DFT results

With PET-MAD-S 1.6 (machine-learned potential), we obtain for neutral In on the Sr site (InSr) (next to 4 Au and 12 In) in tetragonal AuIn7Sr2 (space group P4mm, tetragonal) (30-atom cell, from the pure elements) a defect formation energy of 2.4 eV.
With DFT-PBEsol, we obtain for a neutral S vacancy (VS) (next to 4 Zn) in monoclinic ordered Mg0.25Zn0.75S0.5Se0.5 (space group Pm, monoclinic) (32-atom cell, from the pure elements) a defect formation energy of 3.8 eV.
Calculations on a neutral Se interstitial in Cd8S3Se5 (space group P3m1) (48-atom cell, from the pure elements) with PET-OMat-S (machine-learned potential) yield a defect formation energy of 1.4 eV.
Calculations on a neutral Sn vacancy (VSn) in hexagonal CoIr2Sc3Sn3 (space group P-62m, hexagonal) (27-atom cell, from the pure elements) with hybrid DFT (HSE06) (remark: doubtful: it includes the strain energy of another functional's geometry) yield a defect formation energy of 2.9 eV.
Calculations on a neutral H vacancy (VH) (site 1 of 2) in orthorhombic BrH4ILi2O2 (space group Pmm2, orthorhombic) (40-atom cell, from the pure elements) with PET-OMat-S (machine-learned potential) yield a defect formation energy of 1.9 eV.
With r2SCAN+SOC, we obtain for neutral Pd on the Ga site (PdGa) in tetragonal Ga2Pd9Ta (space group P4/mmm, tetragonal) (48-atom cell, from the pure elements) (remark: doubtful: it includes the strain energy of another functional's geometry) a defect formation energy of 2.1 eV.
With PET-OMat-S (machine-learned potential), we obtain for a neutral vanadium vacancy (Vac_V) in cubic GaRhV6 (space group Pm-3, cubic) (32-atom cell, from the pure elements) a defect formation energy of 2.6 eV.
With r2SCAN+SOC, we obtain for a neutral Pt vacancy (VPt) (next to 6 Te) in triclinic ordered PtSe1.2Te0.8 (space group P-1, triclinic) (30-atom cell, from the pure elements) (remark: doubtful: it includes the strain energy of another functional's geometry) a defect formation energy of 2.2 eV.
With DFT (r2SCAN), we obtain for a neutral La vacancy (VLa) (next to 1 La, 12 Rh and 3 Sr) in rhombohedral La3Rh8Sr (space group R3m, rhombohedral) (36-atom cell, from the pure elements) a defect formation energy of 2.9 eV.
Calculations on a neutral Se vacancy (Vac_Se) (next to 2 Hf and 1 Ti) in a sheet of HfSe6TiV (27-atom cell, from the pure elements) with DFT (r2SCAN) yield a defect formation energy of 1.5 eV.
With OFR2, we obtain for neutral Al on the Sr site (AlSr) in orthorhombic AlSr (space group Cmcm, orthorhombic) (32-atom cell, Al-rich) (remark: doubtful: it includes the strain energy of another functional's geometry) a defect formation energy of -0.2 eV.
Calculations on neutral Sn on the Ge site (SnGe) (next to 2 Si and 2 Sn) in triclinic ordered Sn0.4Ge0.2Si0.4 (space group P1, triclinic) (30-atom cell, from the pure elements) with DFT (r2SCAN) yield a defect formation energy of 0.1 eV.
Calculations on a neutral Ge-on-Si antisite (next to 2 Ge and 2 Si) in SiGe (space group R3) (32-atom cell, Ge-rich) with DFT-PBEsol yield a defect formation energy of 0.3 eV.
Calculations on a neutral Ti vacancy (VTi) (next to 3 N) in orthorhombic BN2Ti4 (space group Cmcm, orthorhombic) (42-atom cell, from the pure elements) with WC (remark: doubtful: it includes the strain energy of another functional's geometry) yield a defect formation energy of 4.4 eV.
Calculations on a neutral V vacancy in Nb3VRu4 (space group P4/mmm) (32-atom cell, from the pure elements) with DFT-PBEsol yield a defect formation energy of 2.2 eV.
With hybrid DFT (HSE06), we obtain for a neutral O vacancy (VO) (2-fold site) in rhombohedral Cr2K2O8Sr (space group R-3m, rhombohedral) (52-atom cell, from the pure elements) (remark: doubtful: it includes the strain energy of another functional's geometry) a defect formation energy of 3.2 eV.